Simulation summary

r²SCAN+rVV10 predicts that TlLaHf2S6 (P21/m) has a mean atomic volume of 23 Å³/atom. r²SCAN+U predicts that karrooite (MgTi2O5) (#63) has a magnetization M of 0.0 μB/atom. PBE gives Mn3Pt4Ga (#123) an enthalpy of formation of -0.5 eV per atom. a learned potential, on a structure that the potential relaxed and DFT didn't predicts that NaBiZr2O6 (R-3) has a mean atomic volume of the structure optimised with a machine-learned potential and not with DFT of 14.77 Å³/atom, a formation energy from a machine-learning potential on its own relaxed structure without DFT relaxation of -2.773 eV per atom and a MLIP energy above competing phases (MLIP-relaxed structure, no DFT relaxation) of 96 meV/atom. r²SCAN+U predicts that Ca3Fe2Si3O12 (#230) has a calculated E_gap of 2.9 eV. r²SCAN+U gives Hg2MnUO6 (C2) a calculated density of 7.17 g/cc and a formation energy ΔEcp relative to the most competing phases of 107 meV/atom. PBE predicts that V2WReB4 (#44) has an enthalpy of formation of -0.6 eV per atom. r²SCAN+U predicts that Ba2NbVO6 (I4/mmm) has an enthalpy of formation of -3.2 eV per atom. the learned potential PET-MAD, at its own relaxed structure and not DFT's predicts that S2Cl6O (P1) has an equilibrium volume predicted by a machine-learned interatomic potential of 29.43 Å³/atom, a MLIP formation energy (MLIP-relaxed structures) of -0.413 eV per atom and a machine-learned force field energy above the hull of competing phases at MLFF-optimised geometries of 22 meV/atom. r²SCAN predicts that TiH3 (#223) has a calculated density of 3.74 g/cc, a formation energy ΔEcp relative to the most competing phases of 177 meV/atom, an atomization energy per atom of 3.15 eV per atom and a total DOS at the Fermi energy of 0.28 per eV per atom. r²SCAN linear response, mean field predicts that K2TcCl6 (#225) has a Néel temperature in the mean-field approximation (linear response) of 26 K. r²SCAN predicts that NaCoTiO4 (#11) has a calculated smallest direct gap of 1.61 eV. r²SCANh predicts that Pb2ThTiO6 (#99) has a calculated smallest direct gap of 3.74 eV, a calculated density of 8.32 g/cc and a formation energy ΔEcp relative to the most competing phases of 146 meV/atom. PBE gives Cs2Rb2Sn9 (#44) a calculated density of 4.23 g/cc, a formation energy ΔEcp relative to the most competing phases of -7 meV/atom and an atomization energy per atom of 2.67 eV per atom. r²SCAN gives V3Te2 (#139) (remark: the magnetic order is undecided) a magnetization M of 0.3 μB/atom. r²SCAN gives KLaRu2O6 (#155) a formation energy ΔEcp relative to the most competing phases of 9 meV/atom and a total DOS at the Fermi energy of 0.25 per eV per atom. r²SCAN, harmonic gives Na2Li3AuS3 (#12) (element: Au) a lowest optical phonon frequency ω_opt(Γ) in r2SCAN (< 0 if imaginary) of 57 cm^-1, a max. phonon frequency at q = 0 (r2SCAN, without NAC) of 416 cm^-1, a lowest cell-doubling phonon frequency (r2SCAN, negative if imaginary) of 38 cm^-1, a r2SCAN most negative phonon frequency (0 if no imaginary modes) of 0 cm^-1, a highest phonon frequency calculated with r2SCAN of 425 cm^-1 and an avg. phonon freq. (DFT, r2SCAN) of 220 cm^-1. r²SCAN predicts that NaAlO2 (P3121) has an enthalpy of formation of -2.8 eV per atom. As measured, NaAlO2 (Pna21) has a formation enthalpy of -1137.3 kJ/mol (298 K). r²SCAN predicts that V3GeC (#63) has a calculated density of 6.63 g/cc, a formation energy ΔEcp relative to the most competing phases of -3 meV/atom, an atomization energy per atom of 5.64 eV per atom and a total DOS at the Fermi energy of 0.55 per eV per atom. r²SCAN predicts that CsNa2AuO2 (#58) has an enthalpy of formation of -1.2 eV per atom. r²SCAN fit to orders gives Sr3Ir2O9 (#166) (transition: Néel) a Curie-Weiss temperature from energy mapping of -834 K. r²SCAN predicts that Co3Ru (P63/mmc) has an enthalpy of formation of 0.2 eV per atom. r²SCAN gives Tl2ReBr6 (#225) an enthalpy of formation of -0.8 eV per atom. HSE06 gives U2SbN2 (#139) a calculated E_gap of 0.0 eV.